{"compound": "tmeda adsorbed on Al/Co-terminated CoAl(110)", "system": "tmeda: tetramethylethylenediamine", "method": "rev-vdW-DF2", "remark": "this method missed its lab check", "adsorbate binding energy (negative = attractive) [eV]": -1.36, "formation energy w.r.t. CH₄(g) + NH₃(g) + H₂(g) [eV]": 4.39}
{"compound": "HNMe2 adsorbed on bare C54-TiSi2(001)", "system": "coverage 0.64 per nm², intact", "method": "r2SCAN+rVV10", "remark": "not checked against measurements; the thin slab distorts; the surface is metastable, as it has a lower form", "electronic adsorption energy ΔE_ads, exothermic negative [eV]": -1.48}